| Compound | Symmetry | Case | Functional | Remark | Isotropic hyperfine parameter a(⁶⁹Ga) [MHz] | Dipolar hyperfine coupling T(⁶⁹Ga) (A∥ = A_iso + 2T) [MHz] |
|---|---|---|---|---|---|---|
| beta-gallium(III) oxide | C2/m | beryllium–lithium defect pair (BeGa–LiGa), charge 0, spin 1/2, on the Ga site with 4 O at a mean 1.84 Å and the Ga site with 4 O at a mean 1.84 Å, about C1 symmetry, nucleus: Ga with 4 O at 1.82 to 1.87 Å, 1.87 Å from the atom with the most spin | DD-PBE0 on HSE06 geometries | the isotropic part lacks core polarization | -74.2 | 1.20 |
| wurtzite GaN | P63mc | Mn on Ga's site next to P on N's site, charge 0, spin 2, about C3v symmetry, nucleus: Ga with 4 N at 1.93 to 1.98 Å, 2.86 Å from the atom with the most spin, mean of 3 alike | DD-PBE0 on HSE06 geometries | the isotropic part lacks core polarization | 6.69 | 0.68 |